DFT results

ωB97M-V//r²SCAN+rVV10 predicts that the etch step *TiF2 + HF(g) → *TiF2-F + H (on 1 F) (HF splitting its H-F bond; once the site has reacted with 2 HF) on clean anatase TiO2(001) (1.28 nm² surface cell) (remark: not checked against measurements; an adsorbed atom ends beneath the surface; other bonds change too; the surface is metastable, as it has a lower form) has a ΔE_rxn for the same dissociation from isolated reactants to the lowest-energy product located (not necessarily the bonding shown in the equation) of -0.71 eV.